First-principles data

Task: estimate the PBE+D3(BJ) result for Sb4STe5 [Pm].
Answer: shortest center-to-vertex distance in the S coordination polyhedron 2.627 Å and distance from S to its farthest first-shell neighbor 2.745 Å

Task: estimate the rVV10 result for Sn4S2TeSe [Pm].
Answer: shortest center-to-vertex distance in the S coordination polyhedron 2.679 Å and distance from S to its farthest first-shell neighbor 2.728 Å

Task: estimate the rev-vdW-DF2 result for the chromium platinum sulfide CrPtS4 [P2/m].
Answer: shortest center-to-vertex distance in the S coordination polyhedron 2.360 Å and distance from S to its farthest first-shell neighbor 2.412 Å

Task: estimate the rev-vdW-DF2 result for MnFeP2S6 [C2].
Answer: shortest center-to-vertex distance in the S coordination polyhedron 2.050 Å and distance from S to its farthest first-shell neighbor 2.055 Å

Q: What does PBE+D3(BJ) give for MoW3S6Se2 [Cm]?
A: The shortest center-to-vertex distance in the S coordination polyhedron is 2.395 Å and the distance from S to its farthest first-shell neighbor is 2.414 Å.

Q: What does r²SCAN+rVV10 give for MnPS3 (manganese phosphorus trisulfide) [C2/m]?
A: The shortest center-to-vertex distance in the S coordination polyhedron is 2.025 Å and the distance from S to its farthest first-shell neighbor is 2.026 Å.

Task: estimate the PBE result for CsGaS2-mC16 [C2/c].
Answer: shortest center-to-vertex distance in the S coordination polyhedron 2.325 Å and distance from S to its farthest first-shell neighbor 2.326 Å

Task: estimate the PBE+D3(BJ) result for WSTe [Cm].
Answer: shortest center-to-vertex distance in the S coordination polyhedron 2.391 Å and distance from S to its farthest first-shell neighbor 2.440 Å

Q: What does PBEsol give for Cd3Zn3STe5 [Cm]?
A: The shortest center-to-vertex distance in the S coordination polyhedron is 2.451 Å and the distance from S to its farthest first-shell neighbor is 2.550 Å.

Q: What does PBE+D3(BJ) give for NbWS4 [Cm]?
A: The shortest center-to-vertex distance in the S coordination polyhedron is 2.407 Å and the distance from S to its farthest first-shell neighbor is 2.464 Å.